Calculated properties

CoPtNi3 in I4mm, (110) surface, 5.5 Å film
functional: PBEsol
magnetic moment: 0.85 Bohr magnetons per atom

monoclinic PdFePt5 in #8
functional: SCAN+rVV10
magnetic moment: 0.71 Bohr magnetons per atom

(1 1 0) tetragonal Co4Ni surface in #87, 11.6-Å-thick slab
functional: r2SCAN
magnetic moment: 1.63 Bohr magnetons per atom

(0 1 0) monoclinic W2CoNi surface in #12, 4.2-Å-thick slab
functional: PBEsol
remark: doubtful
magnetic moment: 0.12 Bohr magnetons per atom

(0 1 0) orthorhombic MnFe2Ga surface in #71, 10.0-Å-thick slab
functional: HSE06
magnetic moment: 2.40 Bohr magnetons per atom

(11-20) rhombohedral PtPdNi2 surface in #160, 4.0-Å-thick slab
functional: HSE06
magnetic moment: 0.72 Bohr magnetons per atom

(1 0 1) tetragonal CeCuOTe surface in #129, 11.1-Å-thick slab
functional: PBEsol
magnetic moment: 0.25 Bohr magnetons per atom

CrPt5, (010) film, about 12 Å thick, with Au for the outermost Pt
functional: LDA
magnetic moment: 0.52 Bohr magnetons per atom

(1 0 0) monoclinic Fe2CoPdNi2 surface in #12, 3.8-Å-thick slab
functional: PBEsol
magnetic moment: 1.62 Bohr magnetons per atom

Co2PtPd in P4/nmm, (100) surface, 4.0 Å film
functional: GAM
magnetic moment: 1.20 Bohr magnetons per atom

Li3CeSb2 in P-3m1, (10-10) surface, 7.9 Å film
functional: HISS
magnetic moment: 0.17 Bohr magnetons per atom

Fe4Co3Pd in I4/mmm, (100) surface, 9.6 Å film
functional: PBEsol
magnetic moment: 2.10 Bohr magnetons per atom